DFT results

When tetragonal Cu1 Fe1 Ni2 (I4/mmm) is calculated with r2SCAN with spin–orbit coupling, the magnetocrystalline anisotropy K is -0.36 MJ/m³ and the MCA energy is -0.033 meV per magnetic atom.
We ran r2SCAN with spin–orbit coupling on Fe5NiRh2 (I4/mmm) and found that its magnetocrystalline anisotropy K is -0.88 MJ/m³ and its MCA energy is -0.092 meV per magnetic atom.